First-principles data

| crystal | space group | functional | remark | result |
|---|---|---|---|---|
| AsCdSbSr₂ | Cmc2₁, No. 36 | HSE06 | without LO-TO splitting | maximum zone-center phonon frequency (no LO-TO splitting) 166 cm⁻¹ |
| Sc2Ti2O7 | C2/m | AM05 | - | mean atomic volume 13.1 Å³ per atom |